Calculated properties

crystal; space group; case; theory; remark; surface energy γ [J/m2]
ordered Zr₀.₅Ti₀.₅N; R3̄m; (112̄0) surface, t_film = 4.7 Å; optB88-vdW; doubtful: it includes the strain energy of another functional's geometry; 3.07